When monoclinic PdP2O7 [P21/c] (T = 600 K) is calculated with r2SCAN, the frequency below which heat is carried in 100 nm grains (50%) is 66 cm-1 and the frequency below which heat is carried in 100 nm grains (90%) is 239 cm-1.

When trigonal WMo3Te2Se6 [P3m1] (T = 600 K) is calculated with r2SCAN+rVV10, the frequency below which heat is carried in 100 nm grains (50%) is 77 cm-1 and the frequency below which heat is carried in 100 nm grains (90%) is 127 cm-1.

When cubic Ba4SiP4 [P-43n] (T = 300 K) is calculated with r2SCAN+rVV10, the frequency below which heat is carried in 100 nm grains (50%) is 34 cm-1 and the frequency below which heat is carried in 100 nm grains (90%) is 57 cm-1.

When Sr5Ag2O8 [I4/mmm] (at 300 K) is calculated with r2SCAN, the frequency below which heat is carried in 100 nm grains (50%) is 82 cm-1 and the frequency below which heat is carried in 100 nm grains (90%) is 386 cm-1.

When triclinic AlPSe3S [P1] (T = 300 K) is calculated with r2SCAN+rVV10, the frequency below which heat is carried in 100 nm grains (50%) is 51 cm-1 and the frequency below which heat is carried in 100 nm grains (90%) is 139 cm-1.

When NaNd2OsO6 [P21/c] (at 600 K) is calculated with r2SCAN, the frequency below which heat is carried in 100 nm grains (50%) is 57 cm-1 and the frequency below which heat is carried in 100 nm grains (90%) is 230 cm-1.

When GdBi2O4Cl [P4/mmm] (at 600 K) is calculated with r2SCAN, the frequency below which heat is carried in 100 nm grains (50%) is 69 cm-1 and the frequency below which heat is carried in 100 nm grains (90%) is 336 cm-1.

We ran r2SCAN+rVV10 on monoclinic Sr2CuCl6 [P21/c] (T = 300 K) and found that its frequency below which heat is carried in 100 nm grains (50%) is 36 cm-1 and its frequency below which heat is carried in 100 nm grains (90%) is 111 cm-1.

We ran r2SCAN on monoclinic copper oxoselenite (T = 300 K) and found that its frequency below which heat is carried in 100 nm grains (50%) is 56 cm-1 and its frequency below which heat is carried in 100 nm grains (90%) is 213 cm-1.

When trigonal NiPtIrO6 [P-31c] (T = 300 K) is calculated with r2SCAN+U, the frequency below which heat is carried in 100 nm grains (50%) is 92 cm-1 and the frequency below which heat is carried in 100 nm grains (90%) is 198 cm-1.

We ran r2SCAN on orthorhombic BaSi2B2O8 [Pnma] (T = 600 K) and found that its frequency below which heat is carried in 100 nm grains (50%) is 73 cm-1 and its frequency below which heat is carried in 100 nm grains (90%) is 489 cm-1.

We ran r2SCAN on cubic PtSnSe [P213] (T = 600 K) and found that its frequency below which heat is carried in 100 nm grains (50%) is 54 cm-1 and its frequency below which heat is carried in 100 nm grains (90%) is 95 cm-1.